Calculated properties

Calculations on CH3CH2OH* → CH2CH2OH* + H* on Mo(110) precovered with 3.6 PF3/nm² (supercell area of 1.12 nm²) with harmonic transition-state theory on optB88-vdW//rev-vdW-DF2 (remark: the same calculation in rev-vdW-DF2 missed its lab check on clean surfaces' barriers; any barrier to entering the layer is left out) yield a log10 of the reactive sticking probability at 300 °C, assuming no blocking by the layer of 0.0.
Calculations on a complex of a S atom occupying a N lattice site and a Li atom occupying an Al lattice site (S_N–Li_Al) in 2H-AlN (charge +1, spin 1, about Cs symmetry, nucleus: Al with 4 N at 1.86 to 1.93 Å, 1.93 Å from the atom with the most spin, mean of 2 alike) with DD-PBE0 on HSE06 geometries (remark: the isotropic part lacks core polarization) yield a ²⁷Al Fermi contact coupling A_iso of -11.2 MHz and an axial part b of the aluminum-27 hyperfine interaction (A∥ = A_iso + 2b) of 1.17 MHz.
With rev-vdW-DF2//r2SCAN+rVV10, we obtain for the ligand transfer F* + SiCl(CH3)3 → Cl* + SiF(CH3)3, which hands Cl to a top Al atom (originally bonded to 2 O and 2 F) on amorphous Al2O3 with 7.2 F per nm² (1.11 nm² cell) (remark: r2SCAN+rVV10 missed its lab check on barriers; one patch of a glass that a learned potential made; the barrier may be largely the molecule's release from another site; the surface is metastable, as it has a lower form) a reaction barrier with respect to the adsorbed reactant of 0.98 eV, an E_TS − E_separated reactants of 0.20 eV and an activation energy of the reverse reaction, measured from the adsorbed products of 0.66 eV.
With HSE06+D3(BJ), we obtain for interstitially incorporated H close to where an amorphous HfO2 film meets a single layer of WSe2 (site 0.4 Å deep in the WSe2 monolayer from interface 2, bound to 1 O (charge +1) or to 2 Hf (charge -1)) (remark: one site in one model; one charge is only metastable; its depth differs with its charge; this method missed its lab check; includes rebonding) a mass-weighted distortion ΔQ (+1/-1) of 16.7 amu^½ Å.
Calculations on reacted BuSH (split into C4H9S (on Si) and H (on Si)) on clean NiSi(010) slab (Miller indices referred to the Pnma cell with b shortest) (coverage 0.89 × 10¹⁴ cm⁻²) with r2SCAN on r2SCAN+rVV10 geometries (remark: the thin slab distorts; the surface is metastable, as it has a lower form; other products may be lower) yield a work function with the adsorbate present of 4.18 eV.
With HSE06 ΔSCF on r2SCAN geometries, we obtain for a complex of a Ga antisite on the As site and a Cu atom occupying a Ga lattice site (Ga_As–Cu_Ga) in zinc blende GaAs (charge -2, atom: Cu with 3 As at 2.33 Å and 1 Ga at 2.66 Å, part of the defect) (remark: such values missed their lab check, which had only other elements; one k-point can split like atoms by about 0.3 eV) a Cu 2p core-level shift with respect to Cu_Ga in the -2 charge state of 0.65 eV.
Calculations on a complex of interstitial Cu and a substitutional Sn dopant (Cu_i–Sn_Si) in Si-I (charge 0, spin 1/2, about C2v symmetry, nucleus: Cu with 9 Si at 2.44 to 2.79 Å and 1 Sn at 2.77 Å, part of the defect and with the most spin) with HSE06 hybrid DFT (remark: transition-metal guests' couplings missed their lab check; probably depends on the cell's size) yield a copper-63 isotropic hyperfine parameter of 1356 MHz and an axial hyperfine parameter b of copper-63 (A∥ = a_iso + 2b) of 0.24 MHz.
Calculations on a polar o-phase (Pca21) ZrO2 (101) film with 8 layers of metal ions and vacuum on both sides (polar axis: c, biaxial strain: +1.5%, adsorbates: none) with HSE06 on r2SCAN+rVV10 geometries (remark: not checked against measurements; it may have no barrier to the lower form; only metastable; the k-mesh can miss a band edge) yield an E_vac − E_CBM at the positive polar face of 1.97 eV, an E_ea (negatively polarised face) of 3.28 eV and a theoretical band gap E_g (counting any surface states) of 3.88 eV.
Calculations on a Zn atom (neighbours O at 1.95, 1.96 and 1.98 Å; nearest metal Zn at 2.70 Å; 2.43 Å from the defect) at an O vacancy holding one H (charge 0; as H on metal; the missing O was bonded to 4 Zn; nearest metals Zn at 1.8 Å, Zn at 1.9 Å, Zn at 2.1 Å, Zn at 2.4 Å and Zn at 3.6 Å) in amorphous GaZnO_x (Ga/Zn = 1/5) with HSE06 on r2SCAN geometries (remark: a learned potential made the glass; this form is never the stable one in HSE06) yield a local s spin magnetization inside the PAW sphere of 0.033 electrons, a p contribution to the atom's net spin in its projector augmented-wave (PAW) sphere of 0.038 electrons and a n_d↑ − n_d↓ in the atom's PAW sphere of 0.017 electrons.
With r2SCAN+rVV10, we obtain for one Cl2 molecule in GeS2 with an amorphous structure (guest stationary in the most stable position of one cell, its centre 3.15 Å from the nearest atom of the empty glass, nearest guest–host pair Cl–S at 3.07 Å) (remark: a learned potential made the glass; for the intact gas, which may also react with the glass) a net AIM charge on the molecule of -0.10 e, a bond distance within the molecule of 2.023 Å, a largest single-atom displacement of the glass network of 0.24 Å and a strain energy of the glass network of 0.06 eV.
With PBEsol on r2SCAN geometries, we obtain for interstitial Na in Ti3SiC2 (space group P63/mmc) (remark: not checked against measurements; it pushes an atom of Si off its site) an E_sol(Na) vs. bulk Na of 3.89 eV.
With PBEsol on HSE06 geometries, we obtain for a complex of interstitial F and a Zr atom occupying an In lattice site (F_i–Zr_In) in bixbyite In2O3 (charge +1, spin 1/2, on the In site with 6 O at a mean 2.19 Å, about C1 symmetry, nucleus: Zr with 6 O at 2.08 to 2.19 Å and 1 F at 2.09 Å, part of the defect, 2.14 Å from the atom with the most spin) (remark: a lower, rearranged state exists; the isotropic part is numerically unsure by about 3 MHz; the isotropic part lacks core polarization) a ⁹¹Zr isotropic hyperfine coupling constant of 8.14 MHz.